{"formula": "methylated amorphous SiO2 (a model of SiOCH), with 2.8 Si-CH3 and 1.4 OH per nm²", "case": "reaction O-H* + Hf(OiPr)4 → O-Hf(OiPr)3* + iPrOH (Hf(OiPr)4 = tetraisopropoxohafnium), 1.45 nm² cell", "xc": "optB88-vdW//r2SCAN+rVV10", "remark": "r2SCAN+rVV10 missed its lab check on barriers; one patch of a glass that a learned potential made; the slab may have a lower form", "activation barrier from the adsorbed state [eV]": 0.14, "apparent activation energy relative to the separated reactants [eV]": -1.54}
{"formula": "non-crystalline Si3N4 with 4.3 surface NH2 and 4.3 surface NH per square nanometer", "case": "reaction N-H* + SiH3(NSi2H6) → N-SiH2(NSi2H6)* + H2, 1.16 nm² cell", "xc": "HSE06-D3(BJ)//r2SCAN+rVV10", "remark": "r2SCAN+rVV10 missed its lab check on barriers; a lower path may exist; an unconfirmed saddle; its edge-sharing tetrahedra may be unusually reactive; one patch of a glass that a learned potential made; the slab has a lower form", "activation barrier from the adsorbed state [eV]": 1.01, "apparent activation energy relative to the separated reactants [eV]": 0.09}
{"formula": "clean C54-TiSi2(001) surface", "case": "reaction Mo(MeCp)(CO)2(NO) → Mo(MeCp)(CO)2* + NO* (Mo(MeCp)(CO)2(NO) = dicarbonyl(methylcyclopentadienyl)(nitrosyl)molybdenum), 1.57 nm² cell", "xc": "r2SCAN+rVV10", "remark": "this method missed its lab check on barriers; from a constrained structure, not a true saddle; the adsorbed molecule has a nearly broken bond; the slab has a lower form", "activation barrier from the adsorbed state [eV]": 0.31}
{"formula": "Ge(110) surface with its remaining dangling bonds terminated by H", "case": "reaction GeH3* → GeH* + H2(g) (elimination from an adsorbed fragment; the group's H leaves with one of its own H atoms) at two bonded surface atoms (Ge-GeH3 and Ge-H), 1.36 nm² cell", "xc": "RPBE//r2SCAN+rVV10", "remark": "not checked against measurements; a higher saddle may lie on the way; a lower path may exist; the saddle covers only part of the step; the surface rearranged as it relaxed", "activation energy [eV]": 1.60, "reverse activation energy from the adsorbed products [eV]": 0.41}
{"formula": "pristine InP(110) surface", "case": "reaction SiMe3(NMe2) → SiMe3* + NMe2* (dissociative adsorption), 1.47 nm² cell", "xc": "r2SCAN+rVV10", "remark": "this method missed its lab check on barriers", "activation energy from the adsorbed state [eV]": 1.45, "TS energy vs. separated reactants [eV]": 0.28, "backward reaction barrier [eV]": 0.85, "energetic span δE, max(Ej − Ei) with state j after state i [eV]": 1.45}
{"formula": "amorphous Al2O3 with 7.2 OH per nm², carrying the product of Mo(cht)(CO)3 → Mo(cht)(CO)2* + CO", "case": "reaction Mo(cht)(CO)2* + H2 → MoH(CO)2(cht·H)*, 1.11 nm² cell", "xc": "optB88-vdW//r2SCAN+rVV10", "remark": "not checked against measurements; a higher saddle may lie on the way; one patch of a glass that a learned potential made; the slab has a lower form", "activation barrier from the adsorbed state [eV]": 1.16, "apparent activation energy relative to the separated reactants [eV]": 1.00}
{"formula": "MoF6 → MoF5* + F* product state on amorphous HfO2 with 6.7 OH/nm² (relaxed, with one surface O detached and bound to Mo)", "case": "reaction MoOF5* + H2 → MoHOF4* + HF, 1.19 nm² cell", "xc": "HSE06-D3(BJ)//r2SCAN+rVV10", "remark": "not checked against measurements; a higher saddle may lie on the way; an unconfirmed saddle; one patch of a glass that a learned potential made; the precursor's own reaction is doubtful", "activation barrier from the adsorbed state [eV]": 1.43, "apparent activation energy relative to the separated reactants [eV]": 1.36}
{"formula": "Si0.5Ge0.5(100)-(2×1), with one H on each dimer atom", "case": "reaction Ge-H* + SiHCl3 → Ge-SiHCl2* + HCl, 1.22 nm² cell", "xc": "optB88-vdW//r2SCAN+rVV10", "remark": "r2SCAN+rVV10 missed its lab check on barriers; one random arrangement of the alloy; other bonds change too", "activation barrier from the adsorbed state [eV]": 1.62, "apparent activation energy relative to the separated reactants [eV]": 1.19}